Simulation summary

According to MVS, L12 FePt<sub>3</sub> (ε<sub>biax</sub> = +1.6% in the (001) plane, all other strains zero) (remark: not the ground state) has a net magnetic moment μ of 1.3 Bohr magnetons per atom. Experimentally, unstrained FePt3 (disordered fcc, Fm-3m) has a saturation moment per atom of 1 μB (disordered by cold working, low temperature).